single Pd atom on freestanding 1H-MoTe2 monolayer with one Te vacancy in the top Te layer
functional: HSE06+rVV10 on r2SCAN+rVV10 geometries
remark: the same calculation in r2SCAN+rVV10 missed its lab check
E_sheet + E_free atom − E_sheet+atom at the most stable site: 4.35 eV
E_TS (through-sheet penetration, free atom = 0): -0.97 eV
ΔE at the most stable site, relative to an adatom on the defect-free sheet: -1.84 eV
energy at the top of the pass-through path measured from the adatom state on the pristine monolayer: 1.54 eV

single Nb atom on freestanding 1H-TaS2 monolayer with one S vacancy in the top S layer
functional: rev-vdW-DF2
remark: the same calculation in r2SCAN+rVV10 missed its lab check
E_sheet + E_free atom − E_sheet+atom at the most stable site: 6.49 eV
E_TS (through-sheet penetration, free atom = 0): -4.23 eV
energy change on moving one Nb atom from the bulk to its most stable site: 0.86 eV
energy of the penetration transition state referenced to bulk Nb: 3.12 eV
ΔE at the most stable site, relative to an adatom on the defect-free sheet: 0.39 eV
energy at the top of the pass-through path measured from the adatom state on the pristine monolayer: 2.65 eV